Simulation summary

formula  space group  system  functional  remark  ionization energy [eV]  experiment
Ca1 Cl2  -  (111)-oriented film, thickness ≈ 8 Å, I substituted for the outermost Cl  GGA-PBE  -  7.21  -
O2 Si1  -  (100)-oriented film, with a thickness of about 8 Å  GGA-PBE  -  8.64  -
Sc3In2N5  C2/m  (100) surface, 18.4 Å film  r²SCAN  -  5.18  -
Cl1 H1 Li2  #166  (11-20) face, d_slab = 8.3 Å  GGA-PBEsol  -  5.23  -
Bi1 Ge1 S4 Sb1  #160  free-standing 2D crystal, 1-layer slab  GGA-PBEsol  doubtful  5.85  -
Bi2 Sb2 Se3 Te3  #8  (010) face, d_slab = 4.2 Å  GGA-PBEsol  -  4.76  -
Al2 In2 O1 S5  #5  (100) face, d_slab = 4.5 Å  GGA-PBE  -  5.89  -
SnSi2  Imm2  (010) surface, 6.2 Å film, hydrogen-capped  GGA-PBE  -  4.84  -
BAlN2  Pmn21  (100) surface, 12.7 Å film  GGA-PBEsol  -  5.06  -
CsRbSnF6  P3m1  (11-20) surface, 12.4 Å film  revPBE  -  7.71  -
ordered Hf0.5Ti0.5O2  #18  (010) face, d_slab = 7.6 Å  HSEsol  -  7.61  -
GaAl3O6  R-3  (11-20) surface, 4.8 Å film  GGA-PBE  -  6.85  -
Bi1 In1 O3  #62  (100) face, d_slab = 6.1 Å  GGA-PBE  -  5.65  -
c-Si  -  (001) face, H-capped slab of thickness 16.3 Å  HSE06@PBE  -  5.20  -
Cd2 Te3 Zn1  #119  (100) face, d_slab = 9.0 Å  HSE06  -  5.70  -
Cd1 S1  -  (11-20)-oriented film, thickness ≈ 8 Å, Se substituted for the outermost S  GGA-PBE  -  5.97  -
α-CsCl  -  (110) face, d_slab = 11.5 Å  revTPSS  -  5.48  CsCl (Pm-3m): ionisation energy = 7.71 eV (photoelectric threshold)
Bi2 Na2 S3 Te1  #8  (010) face, d_slab = 6.3 Å  LDA  -  4.76  -
ordered ZrS0.5Se1.5  #8  free-standing 2D crystal, 2 monolayers  revTPSS  doubtful  5.80  -
orthorhombic LaTaO4  -  (010) face, d_slab = 7.3 Å  GGA-PBEsol  -  6.46  -
zinc-blende InSb  F-43m  (110) surface, 11.5 Å film  LDA  -  4.62  ionisation energy = 4.77 eV (single crystal, (110) face, 300 K, p-type, 5e14 cm-3, photoelectric emission)
Cu1 Li1 S2  #58  (100) face, d_slab = 8.8 Å  GGA-PBEsol  -  5.79  -
Hg1 S1  #186  (10-10) face, d_slab = 7.4 Å  r2SCAN+D3(BJ)  -  5.78  Hg1 S1 (phase not stated): ionisation energy = 5.9 eV (photoelectric threshold)
Hf1 I1 N1  #166  free-standing 2D crystal, 2 monolayers  LDA  -  5.20  -
Bi1 Sb1 Se3  -  free-standing 2D crystal  BLYP+D3  -  5.41  -
Ge2 Mg6 Si1  #71  (001) face, d_slab = 20.2 Å  r²SCAN  -  4.06  -
Ga3AsSb2  I-4m2  (100) surface, 8.5 Å film  PBEsol+D3(BJ)  -  4.50  -
In1 N1  -  (110)-oriented film, with a thickness of about 11 Å  HSE06@PBE  -  5.93  -
ordered PbSe0.5Te0.5  #166  (11-20) face, d_slab = 4.4 Å  HSE06  -  5.08  -
Bi1 Sb1 Sn1 Te4  #160  free-standing 2D crystal, 2 monolayers  r2SCAN+rVV10  doubtful  4.96  -
monoclinic GaAlO3  C2/m  (001) surface, 11.0 Å film  GGA-PBE  -  6.76  -
1T-HfSe2  -  free-standing 2D crystal, 1-layer slab  LDA  -  5.73  -